| crystal | symmetry | method | result |
|---|---|---|---|
| Ga2AlP2N | I-4m2 | HLE17 | effective mass of electrons 0.20 m_0 |
| HgZn4STe4 | R3m | r2SCAN50+SOC | calculated lowest direct band-gap energy E_dir 2.666 eV |